First-principles data

Compound & Space group & Method & Result \\
\hline
Al$_6$CoFe$_3$ & P4/mmm & r2SCAN & density 5.25 g/cm³; energy above competing phases 50 meV/atom; cohesive energy 4.29 eV/atom; states at Fermi level 0.30 per eV per atom \\
ReYNSeF$_2$ & R$\bar{3}$m & r²SCAN+rVV10 & density 6.51 g/cm³; energy above competing phases 118 meV/atom; cohesive energy 5.89 eV/atom \\
BaZnW2Te6 & P-1 & r2SCAN & density 7.22 g/cm³; energy above competing phases 52 meV/atom; cohesive energy 3.86 eV/atom; states at Fermi level 0.16 per eV per atom \\
CaN$_{2}$Sn & #122 & r²SCAN+rVV10 & density 5.00 g/cm³; cohesive energy 4.44 eV/atom \\